DFT results

Calculations on the (0001) surface of CaY5In3 (space group P63/mcm) with r2SCAN yield a surface energy of 1.1 J/m².